First-principles data

At the r2SCAN level, migration of the fluorine interstitial in molybdenum disilicide (MoSi₂) (space group I4/mmm) ((001) in-plane diffusion, highest-lying saddle configuration, fluorine neighboured by 2 Si and 1 Mo) shows a vibrational energy ħω of F in the fixed host (lower of two modes across the path) of 45 meV and a vibrational energy ħω of F in the fixed host (higher of two modes across the path) of 62 meV.
According to r2SCAN, F bound to the Hf vacancy in hafnium carbide (HfC) (space group Fm3̄m) (F coordinated by 5 Hf and 1 C, host C displaced from the lattice sites) has a vibrational energy ħω of F in the fixed host (lowest of three modes) of 30 meV, a vibrational energy ħω of F in the fixed host (middle of three modes) of 30 meV and a vibrational energy ħω of F in the fixed host (highest of three modes) of 37 meV.